formula, system, functional, remark, result
an O vacancy near the interface of amorphous HfO2 on amorphous Al2O3, "3.1 Å into the amorphous Al2O3 from interface 2, at a site bonded to 3 Al", hybrid DFT (HSE06), one site in one model; the defect moves or rebonds away from this site; not converged with the cell's size; a lower structure may be missing; this method missed its lab check, "E(+2/0) − EV, with EV of amorphous HfO2 3.92 eV; E_CBM(a-HfO2) − ε(+2/0) 1.63 eV; E(+2/0) − EV, with EV of amorphous Al2O3 3.80 eV; E_CBM(a-Al2O3) − ε(+2/0) 1.64 eV"
a-HfO2/a-SiO2 interface with a nearby oxygen vacancy, at a depth of 0.3 Å in amorphous HfO2 from interface 1, DFT (r2SCAN), one site in one model; a metastable level in HSE06; the same calculation in HSE06 missed its lab check, "E(+1/0) − EV, with EV of amorphous HfO2 1.65 eV"